First-principles data

Formula & Symmetry & System & Method & Remark & Result \\
\hline
reaction HCl* + O* → OH* + Cl* on Al/Cu-terminated θ-CuAl2(101) & - & - & RPBE//rev-vdW-DF2 & not checked against measurements & reaction energy (each species adsorbed separately) -1.07 eV \\
Si$_3$N$_4$ on (001)-oriented Si & - & interstitial H (charge +1; 0.4 Å into the Si from the interface; nearest its centre are H at 0.0 Å, N at 1.0 Å and Si at 2.3 Å) in a stack & PBEsol on HSE06 geometries & atoms' shifts narrowly missed their lab check; one small model of the interface & initial-state Si 2p binding-energy shift caused by the defect (one atom 2.9 Å from the defect's centre, the higher in value of 2 sorts there) 0.41 eV; initial-state N 1s binding-energy shift caused by the defect (one atom 3.0 Å from the defect's centre) 0.45 eV; initial-state Si 2p binding-energy shift caused by the defect (mean over 2 atoms 3.2 Å from the defect's centre, the lower in value of 2 sorts there) 0.30 eV; initial-state Si 2p binding-energy shift caused by the defect (one atom 3.2 Å from the defect's centre, the higher in value of 2 sorts there) 0.37 eV; initial-state N 1s binding-energy shift caused by the defect (one atom 3.3 Å from the defect's centre) 0.46 eV; initial-state Si 2p binding-energy shift caused by the defect (one atom 3.4 Å from the defect's centre) 0.30 eV \\
In-Ga-O in the amorphous phase (In:Ga at. ratio 1:5) & - & O atom (bonded to 1 In and 2 Ga at 1.85 to 2.14 Å), melt-quench model no. 4, without defects & r²SCAN with semicore states & such values missed their lab check; a learned potential made the glass; the sign means little, as η is near 1 & quadrupole coupling C_Q of ¹⁷O 4.30 MHz \\
a single Mn adatom on Au(111) under 1.5% of biaxial compression & - & - & GGA-PBEsol & the same calculation in r2SCAN+rVV10 missed its lab check on metal adatoms & adsorption energy from the free atom (negative if bound) -2.945 eV \\
near-interface O vacancy with 2 N substituted for 2 O beside it, for amorphous SiO$_2$ on amorphous InGaZnO$_4$ & - & distance from interface 1 into the amorphous InGaZnO$_4$: 1.3 Å & HSE06 & one site in one model; the defect moves or rebonds away from this site & net spin moment (charge state +5) 1 μB; largest Hirshfeld spin of one atom, on N (charge state +5) 0.58 μB \\
AlSb (F-43m) with Be on 3.12% of the Al sites (5.4×10²⁰ cm⁻³) & - & periodic array of neutral dopants, at the undoped r2SCAN+rVV10 lattice, no spin-orbit coupling & r²SCAN & the same calculation in HSE06 missed its lab check & calculated change in the band gap on doping (between the host-like band edges) -0.018 eV \\
bare iridium (111) substrate & - & band of the Hf-Cl stretch of Cl bonded to Hf (2 modes per cell) at the reacting site after the step HfCl4 → HfCl3* + Cl*, 1.0 nm² supercell & r²SCAN+rVV10 & the product may have lower forms & mean length of the stretching bonds 2.333 Å; Cartesian force constant between the bond's two atoms (along the bond) 13.0 eV/Å² \\
o-Hf$_{0.5}$Zr$_{0.5}$O$_2$ (Pca2_1) anion-doped with Se on 6.25% of the anion sublattice & - & unstressed, disorder represented by a single Hf$_{16}$Zr$_{16}$O$_{60}$Se$_4$ quasirandom cell & r²SCAN & not checked against measurements & mean optical permittivity 5.49 \\
AlN(0001), with NH2 on three in four of the top Al atoms and NH3 on the rest, after replacing 9.0 NH2 per nm² by Br & - & 1.00 nm² cell & rev-vdW-DF2//r²SCAN+rVV10 & a rebuilt layer, which a real surface needn't reach; the polar slab has an unscreened field & shift of the vacuum level from the unmodified surface (against the potential deep in the slab) 3.02 eV \\
substitutional S on the Al sublattice at the NiAl(110)/N-terminated wurtzite AlN(000$\bar{1}$) coincidence interface & - & solute on the most open Al site, one per 0.93 nm², 8:11 cell match, 12.4° rotation, AlN strain 3.7% and -2.7% & r²SCAN & not checked against measurements; an idealized interface, with no sites tried inside the AlN & segregation energy from a substitutional site in bulk NiAl (negative if bound) -1.67 eV \\
Sr+Nb co-substituted ZrO$_2$ with the tetragonal P42/nmc structure (cation-site fractions: 3.12% Sr, 6.25% Nb) & - & unstressed, disorder represented by a single Zr$_{29}$Nb$_2$SrO$_{64}$ quasirandom cell & r²SCAN+rVV10 & - & effective coordination number of Nb 4.4; mean bond length of Nb 1.924 Å; effective coordination number of Zr 6.8; mean bond length of Zr 2.157 Å; effective coordination number of Sr 7.9; mean bond length of Sr 2.421 Å \\
intermediate of the gas-phase ligand exchange Co(Me-amd)2 + AlCl3 → Co(Me-amd)Cl + Al(Me-amd)Cl2 & - & quartet, with both the old and the new bonds; Me-amd: N,N'-dimethylacetamidinate & ωB97X-D3(BJ) & - & entropy at 298 K and 1 bar relative to the separated reactants -196.2 J/(mol K); Co-Cl distance (additional bond between the two reactants) 2.52 Å; Co-Cl Mayer bond order (additional bond between the two reactants) 0.33; total Hirshfeld charge on the first reactant's atoms 0.13 e; net spin population on the first reactant's atoms 2.92 \\
tantalum(III) nitride & P$\bar{6}$m2 & Ir solute, Δμ$_i$ ≤ 0 and vacancy E$_f$ ≥ 0 as the only bounds on the rich limits, no limits from other compounds & RPBE on r²SCAN geometries & the same calculation in r2SCAN missed its lab check & equilibrium activation energy of diffusion by N vacancies, from its most stable site (Ta-rich) 7.35 eV; equilibrium activation energy of diffusion by N vacancies, from its most stable site (N-rich) 13.02 eV \\
Ga-Zn-O in the amorphous phase (Ga:Zn at. ratio 1:2) & - & O atom (bonded to 1 Ga and 3 Zn; 3.88 Å from the defect) at interstitial H (charge +1; as a hydroxyl; nearest metals Zn at 2.4 Å, Zn at 2.4 Å, Zn at 2.4 Å, Ga at 2.6 Å and Zn at 2.8 Å) & HSE06 on r²SCAN geometries & such values missed their lab check; a learned potential made the glass; includes a lasting rearrangement of the glass & quadrupole coupling C_Q of ¹⁷O -3.71 MHz \\
bare molybdenum (110) substrate & - & band of the bend of CH bonded to two C and N (the higher in wavenumber of 2 such; 2 modes per cell) at the reacting site after the step SiH3(NiPr2) → SiH3* + NiPr2*, 1.1 nm² supercell & r²SCAN+rVV10 & the product may have lower forms & share of the named motion in the band 78 % \\
theta-aluminum(III) oxide & - & Hf substitutional on Al (Hf$_\text{Al}$), Al site type: 6 × O at mean 1.93 Å, spin polarization 1 μB at q = 0 and 0 μB at q = -1 & HISS & such values missed their lab check & vertical photoionization energy (electron release from charge -1) 3.01 eV; vertical emission energy if radiative (hole capture at charge -1) 4.82 eV \\
pristine β-Ga$_2$O$_3$(010) & - & surface Ga atom (bonded to 3 O, and to Cl of the adsorbate; 0.1 Å above the adsorbate-free surface's top heavy atom; one of 2 alike) beside the adsorbed product of the step TiCl4 → TiCl3* + Cl*, θ = 0.73 nm⁻² & r²SCAN ΔSCF on r²SCAN+rVV10 geometries & its lab check passed, but had no case like this; the surface is metastable, as it has a lower form; its calibration, in a metal, may not carry over; the product may have lower forms & core-level Ga 2p3/2 binding energy (from the vacuum level of the adsorbate-free surface, calibrated to one measured line) 1123.19 eV \\
Al(C$_2$H$_5$)$_3$ + CF$_3$ → Al(CH$_3$CH)(C$_2$H$_5$)$_2$ + CHF$_3$ (abstraction, gas phase) & - & - & PW6B95-D3(BJ)//ωB97X-D3(BJ) & the same calculation in ωB97M-V missed its lab check on activation energies & activation enthalpy at 298 K (from separated reactants, doublet path) 9.9 kJ/mol \\
bare β-Si3N4(0001) & - & surface Si atom (bonded to 3 N, and to O of the adsorbate; 0.3 Å below the adsorbate-free surface's top heavy atom) beside intact adsorbed H2O2, coverage 0.67 per nm² & r²SCAN on r²SCAN+rVV10 geometries & the surface is metastable, as it has a lower form; at best metastable, as a reacted form is lower & Bader charge of Si (ground state) 3.06 e; Bader charge of Si (with the core hole, counting its charge) 3.00 e \\
amorphous In-Ga-Zn-O (In:Ga:Zn = 1:2:1) & - & Ga atom (bonded to 4 O; 3.49 Å from the defect) at an O vacancy with two H 2.2 and 4.7 Å away (charge +2; as one H on metal and a hydroxyl; the missing O was bonded to 2 In, 1 Ga and 1 Zn; the metals nearest to the vacant site are Zn at 2.0 Å, Ga at 2.1 Å, In at 2.5 Å, In at 2.9 Å and Ga at 3.2 Å) & HSE06 on r²SCAN geometries & such values missed their lab check; a learned potential made the glass & quadrupole coupling C_Q of ⁷¹Ga 13.5 MHz \\
amorphous In-Ga-Zn-O (In:Ga:Zn = 5:1:6) & - & O atom (bonded to 2 In and 1 Zn at 1.99 to 2.09 Å), melt-quench model no. 6, without defects & LAK on r²SCAN geometries & such values missed their lab check; a learned potential made the glass & quadrupole coupling C_Q of ¹⁷O 3.77 MHz \\
rutile tin(IV) oxide & P4$_2$/mnm & N substitutional on O complexed with a Zn substitutional on Sn (N$_\text{O}$–Zn$_\text{Sn}$), lowest formation energy configuration for each q & HSE06 & the supercell may bias an open shell's anisotropy; not checked against measurements & change in formation energy at a hydrostatic volume change of -1.5% (charge +2, Fermi level at the valence band top) 115 meV; change in formation energy at a hydrostatic volume change of +1.5% (charge +2, Fermi level at the valence band top) -132 meV; change in formation energy at -2% biaxial strain in the (001) plane (charge +2, Fermi level at the valence band top) 166 meV; change in formation energy at +2% biaxial strain in the (001) plane (charge +2, Fermi level at the valence band top) -277 meV; change in formation energy at -1% strain under uniaxial stress along [100] in the most favourable orientation (charge +2, Fermi level at the valence band top) 4 meV; change in formation energy at +1% strain under uniaxial stress along [100] in the most favourable orientation (charge +2, Fermi level at the valence band top) -44 meV \\
polar orthorhombic HfO$_2$ (space group 29) with cation-site Ca at 6.25% and compensating O vacancies on 3.12% of the O sublattice & - & biaxially strained (-2%) (001) film, single Hf$_{30}$Ca$_2$O$_{62}$ SQS, coherent polarization reversal, O-crossing path through Pbcm (cation planes traversed) & GGA-PBEsol & the same calculation in r2SCAN+rVV10 missed its lab check; real films switch at far lower fields & intrinsic coercive field from the path's steepest slope (forward) 21.5 MV/cm; intrinsic coercive field from the path's steepest slope (backward) 21.6 MV/cm \\
gaseous In(OMe) & - & name: methoxoindium & binary-encounter-Bethe (BEB) theory on G0W0 levels//ωB97X-D3(BJ) & not checked against measurements & electron-impact ionization rate coefficient (Maxwellian electrons, kT = 2 eV) 4.2e-16 m³/s; electron-impact ionization rate coefficient (Maxwellian electrons, kT = 3 eV) 2.8e-15 m³/s; electron-impact ionization rate coefficient (Maxwellian electrons, kT = 5 eV) 1.5e-14 m³/s; electron-impact ionization rate coefficient (Maxwellian electrons, kT = 10 eV) 7.1e-14 m³/s \\